Computed values

- the aqueous equilibrium [Ge(C4H4O6)(OH)2(H2O)] + H2O ⇌ [Ge(C4H4O6)(OH)3(H2O)]⁻ + H⁺, ligand, in any protonation state: L-tartrate: r2SCAN-D4/SMD//B3LYP-D4 with 12 explicit outer waters (remark: the same calculation in ωB97M-V/SMD missed its lab check; the method's mean absolute error on like measurements is 2.6 log units) ionisation constant pKa at 25 °C -1.4